Computed values

Crystal; Theory; Remark; Dissociative adsorption barrier of gas-phase H2 with the functional used in this calculation [eV]
spinel N4Sn3(100) slab; r2SCAN+rVV10; on (100), nearest to N; 0.05